DFT results

Rb2KAgH5 (I4/mcm)
functional: DFT-r2SCAN
Bader charge on H: -0.48 e

cubic LiRhH₃ (Pm3̄m)
functional: DFT-r2SCAN
Bader charge on H: -0.29 e

KGeH3 (Pnma)
functional: DFT-r2SCAN
Bader charge on H: -0.46 e

tetragonal Rb₃ZnH₅ (I4/mcm)
functional: DFT-r2SCAN
Bader charge on H: -0.60 e

Rb3NaCoH6 (R-3m)
functional: DFT-r2SCAN
Bader charge on H: -0.52 e

tetragonal Sr₂RhH₅ (I4mm)
functional: DFT-r2SCAN
Bader charge on H: -0.48 e

tetragonal Rb₃AuH₅ (I4/mcm)
functional: DFT-r2SCAN
Bader charge on H: -0.40 e

tetragonal BaFeH₈ (I4̄m2)
functional: DFT-r2SCAN
Bader charge on H: -0.26 e

rhombohedral CsTcH₈ (R3m)
functional: DFT-r2SCAN
Bader charge on H: -0.23 e

monoclinic CsReH₈ (C2/m)
functional: DFT-r2SCAN
Bader charge on H: -0.26 e